At the DFT-r2SCAN level, the (310) surface of Zn3Sn4O7 (space group Cmc21) shows a surface energy of 0.50 J/m^2.
At the r2SCAN+rVV10 level, Ba4PtTe (space group R-3m) shows a rigidity modulus of 7 GPa and an E of 18 GPa.
According to DFT-HSE06, orthorhombic NaCu3O2 (space group Ibam, no. 72) has a calculated VBM–CBM gap of 2.31 eV.
At the DFT-r2SCAN level, rhombohedral Hf4CN3 (space group R-3m, no. 166) shows a cell volume per atom of 11.8 Å3/atom.
According to DFT-r2SCAN, β-aluminum titanate has a calculated direct gap E_g^dir of 3.72 eV.
According to r2SCAN+rVV10, Cd2SbAs3 (space group C2) has a total magnetic moment per atom of 0.00 μ_B/atom.
At the isotropic Eliashberg theory in r2SCAN level, rhombohedral SrCu2Si (space group R-3m, no. 166) shows a superconducting critical temperature T_c from the isotropic Eliashberg equations of 0.0 K.
At the r2SCAN+rVV10 level, trigonal In3As2P (space group P3m1, no. 156) shows a ΔE_f of -0.35 eV per atom.
At the DFT-HSE06 level, VOF (space group Pnma) (temperature: 300) (remark: without scattering by spins, k-mesh untested) shows a lattice thermal conductivity (LTC) along the highest-LTC direction, HSE06-BTE, 300 K of 26.98 W m-1 K-1, a κ_L,avg (300 K, isotopically pure, BTE, HSE06) of 16.14 W m-1 K-1, an aa component of the lattice thermal conductivity tensor at 300 K (phonon Boltzmann equation, DFT-HSE06) of 10.76 W m-1 K-1, a BTE-calculated LTC along the b axis at 300 K using HSE06 of 26.98 W m-1 K-1 and a HSE06 lattice thermal conductivity κ_lat in the c direction at 300 K from the phonon Boltzmann equation of 10.59 W m-1 K-1.
At the r2SCAN+U level, rhombohedral NiCoMn2O6 (space group R3, no. 146) shows a highest magnetic moment on any atom of 2.58 μ_B, a μ_0M_s of 0.12 T and an energy by which FM order is favored over the best competing order of -59 meV per magnetic atom.
At the r2SCANh level, orthorhombic CdZnSiSe4 (space group P222, no. 16) shows a calculated VBM–CBM gap of 2.35 eV.
According to r2SCAN+rVV10, the hexagonal tungsten sulfoselenide(11-20) surface (space group P-6m2, no. 187) has a surface energy of 2.03 J/m^2.
At the DFT-r2SCAN level, monoclinic Al2Ge2O7 (space group P2/m, no. 10) shows a ΔE_f of -2.49 eV per atom.
At the DFT-HSE06 level, trigonal MgMnTeO6 (space group P-31c, no. 163) shows a ΔE_f of -1.64 eV per atom.
At the r2SCAN+rVV10 level, orthorhombic Fr4Pd (space group Cmcm, no. 63) shows an a-axis plasma frequency of 2.21 eV, a plasma frequency along the b axis of 1.15 eV, a plasma frequency ω_p along c of 2.81 eV and a highest Drude plasma frequency along any direction of 2.81 eV.
According to r2SCAN+U, triclinic W3TeO12 (space group P1, no. 1) has a ΔE_f of -1.89 eV per atom.
At the rev-vdW-DF2 level, monoclinic Hg3S2O7 (space group P2/c, no. 13) (treated as non-magnetic) shows a cell volume per atom of 17.0 Å3/atom.
At the DFT-r2SCAN level, the hexagonal scandium monosulfide(10-12) surface (space group P-6m2, no. 187) shows a surface energy of 0.94 J/m^2.
According to a learned potential, on a structure that the potential relaxed and DFT didn't, NaSrInMoO6 (space group Pc) has a volume after relaxation with a machine-learning interatomic potential instead of DFT of 12.43 Å3/atom, a MLFF formation energy E_form of the MLFF-optimised structure without DFT re-optimisation of -2.304 eV per atom and a machine-learned force field energy above the hull of competing phases (MLFF-optimised geometry, not optimised by DFT) of 105 meV per atom.
According to DFT-r2SCAN, Pb4Zr3TiO12 (space group R3c) has a cell volume per atom of 14.2 Å3/atom.
According to DFT-r2SCAN, cubic Co3Ge7 (space group Im-3m, no. 229) has a bulk modulus B of 139 GPa.
According to DFT-r2SCAN, monoclinic Ca2InTeO6 (space group P21/c, no. 14) has a cell volume per atom of 13.0 Å3/atom.
At the r2SCAN+rVV10 level, orthorhombic arsenic telluride (space group Pnn2, no. 34) shows a ΔE_f of 0.02 eV per atom. In experiments on As2Te3 (monoclinic, C2/m), the formation enthalpy is -37.7 kJ/mol (298.15 K).
At the DFT-r2SCAN level, monoclinic cesium metagermanate (space group C2/m, no. 12) shows a calculated direct gap E_g^dir of 4.18 eV.